Simulation summary

* O3 Sn1 Zr1 in Amm2, #38, biaxially strained by +1% in the (010) plane: GLLB-SC hole conductivity effective mass (directional harmonic mean) 0.728 m_0
* β-Y2NCl3 in C2/m, #12, +2.4% strain along [010], no Poisson relaxation: DFT (r2SCAN) hole conductivity effective mass (directional harmonic mean) 2.647 m_0, E_strained − E_unstrained 3.608 meV per atom, axial stress under uniaxial loading (tensile positive) 2.239 GPa
* γ-tellurium dioxide in P2_12_12_1, #19, sheared by +6.75% between the [010] and [100] axes: hybrid DFT (HSE06) (remark: doubtful: two programs disagree under PBEsol) hole conductivity effective mass (directional harmonic mean) 2.927 m_0
* InAlBP3 in Imm2: DFT (r2SCAN) hole conductivity effective mass (directional harmonic mean) 0.276 m_0
* wolframite-type gallium tantalate in P2/c, #13, +2% equibiaxial strain in (010), other strain components zero: hybrid DFT (HSE06) (remark: doubtful) hole conductivity effective mass (directional harmonic mean) 3.179 m_0
* C22H10Cl4N2 in P-1, #2, under 3 GPa: DFT (LDA) (remark: doubtful) hole conductivity effective mass (directional harmonic mean) 1.800 m_0
* WMo3S6Se2 in Imm2: r²SCAN+rVV10 hole conductivity effective mass (directional harmonic mean) 0.780 m_0
* chalcopyrite zinc germanium phosphide in I-42d, #122, biaxially strained by -1% in the (110) plane: vdW-DF2 hole conductivity effective mass (directional harmonic mean) 0.116 m_0, E_strained − E_unstrained 2.249 meV per atom, mean in-plane stress σ∥ (positive = tensile) -1.412 GPa [experimental value: unstrained ZnGeP2 (I-42d): hole mass = 0.5 m_e (260 to 430 K, transport)]
* ordered Mg0.5Zn0.5Se in P3m1, #156: vdW-DF-C09 hole conductivity effective mass (directional harmonic mean) 0.414 m_0
* Cs3 O4 Tc1 in I-42m, #121: PBEsol+U (remark: doubtful) hole conductivity effective mass (directional harmonic mean) 4.828 m_0
* C3H6Cl6Si3 in P-1, #2, under 0.5 GPa: r²SCAN+D3(BJ) hole conductivity effective mass (directional harmonic mean) 2.732 m_0
* GeCO4 in I-4: vdW-DF-cx (remark: doubtful) hole conductivity effective mass (directional harmonic mean) 2.696 m_0